Simulation summary

Crystal & Case & Theory & Remark & Result \\
\hline
short-circuited Ru(0001)/Hf$_{0.5}$Zr$_{0.5}$O$_{2}$(111)/Ru(0001) capacitor with a polar Pca2_1 film & 6 cation planes thick, ordered alloy, hcp Ru strained to fit the film, abrupt single-domain model, polarization counted from cubic fluorite, with 1/2 O removed and 1/2 F added for each outermost cation at its top interface, polarized toward the top interface & r²SCAN+rVV10 & not checked against measurements; includes any change in the interface's reconstruction & energy change from the stoichiometric interface (relative to O2 and F2 at 0 K, uncorrected) -0.24 eV per O replaced \\
short-circuited W(110)/Hf$_{0.5}$Zr$_{0.5}$O$_{2}$(001)/W(110) capacitor with a polar Pca2_1 film & 8 cation planes thick, ordered alloy, bcc W strained to fit the film, abrupt single-domain model, polarization counted from cubic fluorite, with 1/2 O removed and 1/2 N added for each outermost cation at its top interface, polarized toward the top interface & RPBE on r²SCAN+rVV10 geometries & not checked against measurements; includes any change in the interface's reconstruction & energy change from the stoichiometric interface (relative to O2 and N2 at 0 K, uncorrected) 2.01 eV per O replaced \\
short-circuited Mo(110)/Hf$_{0.5}$Zr$_{0.5}$O$_{2}$(001)/Mo(110) capacitor with a polar Pca2_1 film & 8 cation planes thick, ordered alloy, bcc Mo strained to fit the film, abrupt single-domain model, polarization counted from cubic fluorite, with 1/2 O removed and 1/2 F added for each outermost cation at its top interface, polarized toward the top interface & r²SCAN+rVV10 & not checked against measurements; includes any change in the interface's reconstruction & energy change from the stoichiometric interface (relative to O2 and F2 at 0 K, uncorrected) 0.10 eV per O replaced \\